Simulation summary

We ran HSE06 on In2SiF6 (Fmmm, No. 69) and found that its calculated smallest direct gap is 3.77 eV and its calculated SOC-corrected band gap is 3.00 eV.